When Sn2SiGe3Se12 (space group P1) is calculated with PET-MAD-S 1.6+D3(BJ) (machine-learned potential), the bulk modulus is 24 GPa.

We ran MACE-MPA-0 (machine-learned potential) on Cs2IrCl4Br2 (space group I4/mmm) and found that its bulk modulus is 8 GPa.